crystal & symmetry & system & method & remark & result \\
\hline
4H-SiC & P6₃mc & S dopant on a C site next to a C vacancy defect, 4H polytype, charge 0, C1 symmetry & HSE06 at r2SCAN's lattice & the structure may be metastable in r2SCAN & average distance between the defect S atom and 3 neighboring Si atoms 2.166 Å \\
initially clean Co(0001) after adsorption of 19.0 H atoms per nm² & - & removal of one surface atom as Co(g), 0.63 nm² cell & RPBE//r2SCAN+rVV10 & not checked against measurements; an upper bound & removal energy at the easiest site found, with any ligands taken from the surface 5.67 eV \\
gas-phase dissociation Y(NH2)(OiPr)2⁺ → Y(NH2)(OiPr)⁺ + OiPr & - & - & ωB97M-V//ωB97X-D3(BJ) & not checked against measurements & ΔE_diss(0 K) 2.33 eV \\
a-In–Ga–Zn–O with cation ratio In:Ga:Zn = 4:1:1 & - & O atom (bonded to 2 In and 1 Ga; 3.93 Å from the defect) at interstitial H (charge -1; as a hydroxyl; nearest metals Ga at 2.5 Å, Ga at 2.5 Å, In at 2.6 Å, In at 2.7 Å and In at 2.8 Å) & LAK on r2SCAN geometries & such values missed their lab check; a learned potential made the glass; the structure isn't a minimum in HSE06; metals trap two of the electrons, and in HSE06 such forms are almost never as stable as charge +1 & ¹⁷O quadrupolar coupling constant C_Q 3.93 MHz \\
product-complex minimum on the gas-phase potential energy surface for the protolysis Pt(NH₂)₂F₄ + NH₃ → Pt(NH₂)₃F₃ + HF & - & singlet & ωB97X-D3(BJ) & spin-contaminated; a species has a lower, rearranged form & entropy change from the isolated reactants at 298 K and 1 bar -133.3 J/(mol K) \\
an extra Ag atom in amorphous SiBCN with 8% H & - & charge +1, mean over cells & r²SCAN & the glass is a bond-switching model; the guest binds to a flaw of the glass in some cells & Bader charge of silver (Ag) at the beginning of the diffusion hop 0.50 e; net spin moment at the initial site of the migration path 0.0 μ_B; minimum Ag–neighbour separation at the beginning of the migration path 2.24 Å; elastic strain energy of the glass network at the start of migration -0.33 eV \\
Ni & Fm3̄m & kink in the B step (close-packed, with a triangular microfacet) on the (111) surface, unreconstructed, from the vicinal (13 15 7) surface with kinks 8.6 Å apart and terraces 7.1 Å wide, for the Ni atom with 6 neighbours within 2.94 Å & GGA-PBEsol & - & displacement u⊥ from the bulk lattice site (normal to the vicinal plane, positive outwards) -0.14 Å; mean bond-length relaxation (d − d_bulk)/d_bulk -2.7 %; centroid of the occupied d-projected DOS with respect to EF -1.62 eV; site-resolved magnetic moment 0.77 μ_B \\
adsorbate-free Ru(0001) & - & C atom (bonded to O and 2 C, and to Ru of the surface; C-O 1.30 Å, C-C 1.46 to 1.49 Å, C-surface Ru 2.48 Å) of intact adsorbed Ru(acac)3, coverage 0.63 per nm² & PBEsol ΔSCF on r2SCAN+rVV10 geometries & not checked against measurements; partly dissociated, with a bond stretched by over 18% & work-function-corrected C 1s binding energy shift vs. C with 4 bonded H neighbours in CH₄ vapour (Φ of the adsorbate-free surface added) 0.39 eV \\
ordered Ga₀.₇₅Al₀.₂₅P & P4̄3m & interstitial N atom, an ordered alloy & r²SCAN & this charge state isn't settled & net atomic charge of N from Bader analysis, defect charge state +1 -2.03 e \\
β-Si₃N₄ (0001) surface holding 6.0 F atoms and 6.0 NH species per nm² & - & C atom (bonded to 3 H and O; one of 4 alike) of intact adsorbed Hf(OMe)4, coverage 0.67 per nm² & PBEsol ΔSCF on r2SCAN+rVV10 geometries & its lab check passed, but had no case like this; at best metastable, as a reacted form is lower & C 1s core ionization energy (relative to the vacuum level of the surface with no adsorbate, calibrated using one experimental peak) 291.21 eV \\
amorphous Ga-Zn mixed oxide with a molar Ga-to-Zn ratio of 1:2 & - & O atom (of a hydroxyl; neighbours Ga at 1.92 Å (which has 4 O), Zn at 2.03 Å (4 O), Zn at 2.25 Å (5 O); H at 0.982 Å; 0.98 Å from the defect) at an O vacancy holding two H (charge +2; as one H on metal and a hydroxyl; the missing O was bonded to 4 Zn; nearest metals Zn at 1.8 Å, Zn at 1.9 Å, Zn at 2.1 Å, Zn at 2.4 Å and Zn at 3.4 Å) & HSE06 on r2SCAN geometries & such values missed their lab check; a learned potential made the glass & ¹⁷O quadrupolar coupling constant C_Q -5.65 MHz; quadrupolar asymmetry parameter ηQ 0.62 \\
cubic Y2O3 & Ia-3 & vanadium (V, which isn't a vacancy) on Y's site, on the Y site with 6 O neighbours at a mean 2.28 Å, net spin 1 μB at charge +1 and 2 μB at charge 0 & HISS + one-dimensional multiphonon theory with HSE06 coupling & a real capture probably passes through an excited state; the carrier changes its orbital on the way; the host also self-traps holes; from an extrapolated curve; such values missed their lab check badly, and real capture can be far faster & direct non-radiative multiphonon capture cross-section for holes at room temperature, defect initially in charge state 0 2.4e-18 cm² \\
surface reaction Al(CH₃)₃Br* + ZrBr₃* → Al(CH₃)₂Br* + Zr(CH₃)Br₃* on Al-terminated D0_23-ZrAl₃(110) & - & - & rev-vdW-DF2 & the saddle is only one stage's, and another may be higher; DFT didn't follow the whole path & breaking Al-C bond distance at the TS 3.32 Å; length of the forming C-Zr bond in the transition state 2.58 Å; imaginary frequency of the transition state (magnitude, rigid slab) 49 cm⁻¹; Bader charge on the adsorbate in the transition state (net) -1.29 e; ZPE correction to Ea,fwd 0.02 eV \\
amorphous Ga-Zn mixed oxide with a molar Ga-to-Zn ratio of 1:1 & - & Ga atom (bonded to 4 O; 2.30 Å from the defect) at interstitial H (charge +1; as a hydroxyl; nearest metals Ga at 2.3 Å, Zn at 2.4 Å, Zn at 2.5 Å, Ga at 2.7 Å and Ga at 2.8 Å) & r²SCAN & such values missed their lab check; a learned potential made the glass; the sign means little, as η is near 1 & ⁷¹Ga NMR quadrupolar coupling parameter C_Q 12.9 MHz; quadrupolar asymmetry parameter ηQ 0.95 \\
Nb in place of one Si atom in the top plane of the Co/Si-terminated CoSi2(110) surface & - & - & BEEF-vdW on rescaled rev-vdW-DF2 geometries & the same calculation in rev-vdW-DF2 missed its lab check on pure metals & reaction energy ΔE for host + Nb(s) → Nb-substituted host + Si(s) 0.83 eV; impurity segregation energy, E(this site) − E(same site type 3.8 Å deep) 0.35 eV \\
amorphous In-Zn mixed oxide with a molar In-to-Zn ratio of 1:2 & - & O atom (bonded to 2 In and 2 Zn at 2.02 to 2.22 Å), defect-free, quenched sample 3 & r2SCAN with semicore states & such values missed their lab check; a learned potential made the glass & ¹⁷O quadrupolar coupling constant C_Q 2.20 MHz \\
rutile SnO2 & P42/mnm & N on O's site next to Sb on Sn's site, in its lowest form at each charge & DD-r2SCAN & the supercell may bias an open shell's anisotropy; not checked against measurements & lowest diagonal component of the elastic dipole tensor in its principal axes, for charge state +1 and a Fermi level at the valence band edge (positive if it swells the crystal) -4.2 eV; P2 (principal elastic dipole components ordered P1 ≤ P2 ≤ P3, positive = expansive), q = +1, EF = E_VBM 0.1 eV; P_max(q = +1, EF = E_VBM), largest eigenvalue of the elastic dipole tensor (positive = expansion) 3.8 eV \\
an O vacancy holding one H in amorphous In-Hf-Zn oxide (In:Hf:Zn = 3:1:2) & - & - & HSE & a learned potential made the glass; not checked against measurements & σ(Em,min) over sites, metal-bound H → OH, q = +1 0.28 eV; standard deviation of the minimum single-jump activation energy across sites (H hopping among metals, charge +1) 0.52 eV \\
single Pt adatom on a pseudomorphic Ru monolayer on Pt(111) & - & - & GGA-PBEsol & the added element's arrangement is assumed & shortest interatomic distance to Ru at the equilibrium adsorption site (lowest in energy) 2.46 Å; height above the topmost atom of the clean surface at the most stable adsorption site 1.60 Å; q_Bader at the most stable adsorption site -0.35 e; size of the adatom's Hirshfeld spin moment at its lowest-energy binding site 0.00 μ_B; hcp−fcc hollow-site energy difference -0.070 eV \\
amorphous Ga-Zn mixed oxide with a molar Ga-to-Zn ratio of 5:1 & - & Ga atom (bonded to 4 O; 2.66 Å from the defect) at interstitial H (charge -1; as a hydroxyl; nearest metals Ga at 2.2 Å, Zn at 2.5 Å, Ga at 2.5 Å, Ga at 2.7 Å and Ga at 3.1 Å) & HSE06 on r2SCAN geometries & such values missed their lab check; a learned potential made the glass; metals trap two of the electrons; includes a lasting rearrangement of the glass & ⁷¹Ga NMR quadrupolar coupling parameter C_Q 16.5 MHz \\
HfZrO4 & Pc & Si on Hf's site, net spin 1 μB at charge +1 and 0 μB at charge 0 & DD-r2SCAN & it has rearranged away from the named sites; from an extrapolated curve; such barriers missed their lab check, and real ones can be far lower & Marcus barrier height for electron trapping at the defect with charge +1 1.85 eV \\
wet-etch step in which aqueous F⁻ with NH₄⁺ cleaves the Si-Si bond of SiH(SiH₃)(OH)-SiH₃ (cluster model of Si) & - & 3 further explicit waters, etchant at 1 mol/L, its parts already together, an alternative to the lowest path found, associative path & ωB97M-V/SMD//B3LYP-D4 & this method missed its lab check & maximum Gibbs energy rise from the reactants or any minimum to a later transition state at 25 °C 62.7 kJ/mol \\
reaction SiH3CH3* → CH3* + SiH3* on Ni/Si-terminated NiSi(111) precovered with 1.9 (EtCp) per nm² & - & 1.54 nm² cell & rev-vdW-DF2 & not checked against measurements & energy of reaction with all species adsorbed separately -1.17 eV \\
amorphous In-Ga mixed oxide with a molar In-to-Ga ratio of 1:5 & - & O atom (bonded to 1 In and 2 Ga; 3.97 Å from the defect) at interstitial H (charge -1; as H on metal; nearest metals Ga at 1.7 Å, In at 1.8 Å, Ga at 2.3 Å, In at 2.8 Å and Ga at 3.6 Å) & r²SCAN & such values missed their lab check; a learned potential made the glass; usually not the lowest form at this charge & ¹⁷O quadrupolar coupling constant C_Q 5.78 MHz; quadrupolar asymmetry parameter ηQ 0.24 \\
VN & P6̄m2 & Bi dopant on a vanadium site & optB86b-vdW on r2SCAN geometries & not checked against measurements & solution energy of Bi relative to bulk Bi and bulk V 9.45 eV \\
ZrN(100) surface carrying 4.8 adsorbed bromine atoms per nm², with no adsorbates beforehand & - & 0.84 nm² cell & r2SCAN+rVV10 & - & φ 5.50 eV; Φ(modified) − Φ(unmodified) 3.21 eV \\
vacant Si site near the interface of SiO₂ on 4H-SiC(11̄00) & - & 2.1 Å into the 4H-SiC from interface 2, at a site bonded to 4 C & HSE & one site in one model; this method missed its lab check & effective correlation energy U_eff at charge state -2 0.52 eV \\
amorphous form of Ga₂O₃ & - & O atom (neighbours Ga at 1.83 Å (which has 4 O), Ga at 1.93 Å (5 O), Ga at 1.97 Å (4 O); 3.03 Å from the defect) at an O vacancy (charge 0; the missing O was bonded to 3 Ga; nearest metals Ga at 1.4 Å, Ga at 1.7 Å, Ga at 2.3 Å, Ga at 3.3 Å and Ga at 3.4 Å), 1 eV broadening, energy scale calibrated to ZnO's measured peak & LAK with a full core hole on r2SCAN geometries & such values missed their lab check; a learned potential made the glass; includes a lasting rearrangement of the glass & E_onset (O K-edge, σ = 0.25 Mb) 532.65 eV; O K-edge XAS centroid (528–548 eV) 538.75 eV; position of the 1st of 2 absorption peaks at the O K edge 533.9 eV; O K-edge XAS peak position (peak 2 of 2) 538.0 eV \\
the reaction HCOOH* → COOH* + H* on Mo(110) precovered with 1.1 PhMe per nm² & - & 1.75 nm² cell & optB88-vdW//rev-vdW-DF2 & the same calculation in rev-vdW-DF2 missed its lab check on clean surfaces' barriers; the barrier may be too high, as the path starts above the reactants' lowest state; the clean surface's cell may differ in width & coverage-induced shift of the transition-state energy from its clean-surface value, both relative to the gas phase -0.05 eV \\
a-In–Ga–Zn–O with cation ratio In:Ga:Zn = 1:2:1 & - & Zn atom (neighbours O at 1.94, 1.96 and 2.05 Å; H at 1.66 Å; nearest metal Ga at 2.91 Å; 1.66 Å from the defect) at an O vacancy holding one H (charge +1; as H on metal; the missing O was bonded to 1 In and 2 Zn; nearest metals Zn at 1.9 Å, In at 1.9 Å, Zn at 1.9 Å, Ga at 3.5 Å and Ga at 3.7 Å) & r2SCAN ΔSCF & not checked against measurements; a learned potential made the glass; includes a lasting rearrangement of the glass; without the cell's charged background, about 0.2 eV higher per unit of positive charge & Zn 2p XPS binding energy shift vs. the mean over Zn atoms in the defect-free film 0.56 eV \\
zinc-blende GaAs & F4̄3m & Sn dopant on an As site, charge 0, spin 1/2, about C1 symmetry, nucleus: As with 4 Ga at 2.45 to 2.48 Å, 3.98 Å from the atom with the most spin & DD-PBE0 on HSE06 geometries & probably depends on the cell's size; sensitive to the k-mesh; the isotropic part lacks core polarization & ⁷⁵As isotropic hyperfine coupling constant a_iso 13.7 MHz; ⁷⁵As anisotropic HFCC (A∥ − A_iso)/2 18.9 MHz \\
amorphous In-Zn mixed oxide with a molar In-to-Zn ratio of 1:1 & - & O atom (of a hydroxyl; neighbours Zn at 2.06 Å (which has 5 O), Zn at 2.14 Å (6 O), In at 2.18 Å (6 O); H at 0.972 Å; 0.97 Å from the defect) at interstitial H (charge +1; as a hydroxyl; nearest metals Zn at 2.5 Å, Zn at 2.5 Å, Zn at 2.5 Å, In at 2.7 Å and In at 2.8 Å) & r²SCAN & such values missed their lab check; a learned potential made the glass; includes a lasting rearrangement of the glass & ¹⁷O quadrupolar coupling constant C_Q -6.44 MHz; quadrupolar asymmetry parameter ηQ 0.04 \\